CdBeGe2P4 [I-4, no. 82]
functional: HSE06
mean electron effective mass: 0.27 m_e

Bi4P2Se3 [P-3m1]
functional: TASK
mean electron effective mass: 0.16 m_e

Sr2MgTe3 [P-3m1]
functional: PBEsol
mean electron effective mass: 0.35 m_e

MgCa5Se6 [Cm, no. 8]
functional: PBEsol
mean electron effective mass: 0.29 m_e

CdGe2Br6 [C2/m, no. 12]
functional: rVV10
remark: doubtful
mean electron effective mass: 0.65 m_e

ZnSc4P4S [R3m]
functional: vdW-DF-C09
mean electron effective mass: 3.51 m_e

AgAuCs4As2 [C2/m, no. 12]
functional: r2SCAN
mean electron effective mass: 0.41 m_e

Ca2NaSbO [P4/mmm, no. 123]
functional: PBEsol
mean electron effective mass: 0.14 m_e

Mg3RbCs2H9 [R-3m, no. 166]
functional: PBEsol
mean electron effective mass: 0.37 m_e

BiInSb2O6 [Pc, no. 7]
functional: MGGAC
remark: doubtful
mean electron effective mass: 0.75 m_e

PbSrF4 [R-3m, no. 166]
functional: PBEsol
mean electron effective mass: 0.59 m_e

CdZn3Be2SeS3Te2 [P1, no. 1]
functional: HSE06
mean electron effective mass: 0.20 m_e

Li3H3I2ClBr3 [Cm, no. 8]
functional: PBEsol
mean electron effective mass: 0.41 m_e

Be3Zn3S4Te2 [P3m1]
functional: WC
mean electron effective mass: 0.21 m_e

SnLa2CaO6 [R3, no. 146]
functional: r2SCAN+D3(BJ)
mean electron effective mass: 0.70 m_e

NaKSeS [P3m1]
functional: r2SCAN
mean electron effective mass: 0.29 m_e

AlKSi [P-6m2, no. 187]
functional: PBEsol
remark: doubtful: the gap is so narrow that the bands may be inverted
mean electron effective mass: 0.30 m_e

Zr2S3Se [Pm]
functional: TPSS
mean electron effective mass: 0.58 m_e

AlAuSe2 [R-3m, no. 166]
functional: r2SCAN
mean electron effective mass: 0.17 m_e

ZnMgSeTe [R3m, no. 160]
functional: PBEsol+D3
mean electron effective mass: 0.12 m_e

AuKTe2 [P4/mbm, no. 127]
functional: HSE06
mean electron effective mass: 0.55 m_e

MnSrCs2I2Br4 [I4/mmm, no. 139]
functional: LDA
remark: doubtful
mean electron effective mass: 2.43 m_e

ZnLiNO4 [I-4, no. 82]
functional: r2SCAN+rVV10
mean electron effective mass: 0.56 m_e

TlZnAs3O6 [R3, no. 146]
functional: PBEsol
mean electron effective mass: 0.70 m_e

BiY3Se6 [Pm]
functional: r2SCAN+D3(BJ)
mean electron effective mass: 0.67 m_e

IrLiS2 [P3m1, no. 156]
functional: PBEsol
mean electron effective mass: 0.48 m_e

SrAlInSnO6 [R3]
functional: r2SCAN
mean electron effective mass: 0.37 m_e

AlAgMgCaS4 [I-4, no. 82]
functional: LDA
mean electron effective mass: 0.25 m_e

RbCsF2 [P4/mmm, no. 123]
functional: PBEsol
mean electron effective mass: 0.42 m_e

CuNaC2 [P4/mmm, no. 123]
functional: PBEsol
mean electron effective mass: 0.34 m_e

CdSrBaP2 [Cmc2_1, no. 36]
functional: mBEEF
remark: doubtful
mean electron effective mass: 0.27 m_e

InSrGeH [P3m1, no. 156]
functional: r2SCAN
mean electron effective mass: 0.26 m_e